First-principles data

clean (111) surface of iridium, surface Ir atom (bonded to 9 Ir, and to Ti of the adsorbate; 0.1 Å above the adsorbate-free surface's top heavy atom; one of 2 alike) beside the adsorbed product of the step Ti(NMe2)3* → Ti(NMe2)2* + NMe2* (earlier: Ti(NMe2)4 dissociates at its bond to NMe2), adsorbate coverage of 0.98 per nm²
functional: r2SCAN on r2SCAN+rVV10 geometries
remark: the product may have lower forms
Bader charge of Ir (ground state): -0.37 e
Bader charge of Ir (with the core hole, counting its charge): -0.49 e
range of the initial-state Ir 4f7/2 shifts over the like atoms (highest less lowest): 0.08 eV

iridium interstitial in amorphous Nb2O5, q = +1 e, averaged over the simulation cells
functional: r²SCAN
remark: a learned potential made the glass
Bader charge of Ir (at the start of migration): 0.77 e
net spin moment (at the start of migration): 0.0 μB
distance from Ir to its nearest atom (at the start of migration): 2.01 Å
strain energy of the glass (at the start of migration): 2.53 eV

TiC (Fm-3m, no. 225), vacancy-mediated migration of iridium, on the Ti sublattice, in a pair with one Ti vacancy
functional: r²SCAN
Bader charge of Ir (in the lowest state): 0.23 e
magnetic moment of Ir (in the lowest state): 0 μB
relaxation volume (in the lowest state): -2.3 Å³
shortest Ir-C distance (in the lowest state): 2.11 Å

an extra Ir atom in amorphous In2O3, charge -1, mean over cells' lowest sites
functional: r²SCAN
remark: a learned potential made the glass
Bader charge of Ir: 0.47 e
net spin moment: 0.0 μB

added iridium atom in densified amorphous SiO2, charge state q = +3, lowest-energy site per supercell, averaged over supercells
functional: r²SCAN
remark: the glass is a bond-switching model
Bader charge of Ir: 1.49 e
net spin moment: 0.0 μB

an extra Ir atom in amorphous GeSe2, charge -1, mean over cells' lowest sites
functional: r²SCAN
remark: a learned potential made the glass; the guest binds to a flaw of the glass in some cells
Bader charge of Ir: -0.09 e
net spin moment: 0.0 μB